According to r2SCAN+rVV10, the reaction Ca-O + H2 → Ca-H + H-O of one molecule with one Ca-O bond in amorphous phase of CaMgSi₂O₆ (at one 2.47 Å bond picked as typical, with the attacked Ca bonded to 5 O, and the leaving O to 1 Si, 2 Mg and 1 Ca at angles of 92°, 97° and 117° to the bond, before the molecule comes) (remark: a learned potential made the glass) has a QTAIM charge of the attacked Ca center of 1.63 e and a leaving O Bader charge of -1.63 e.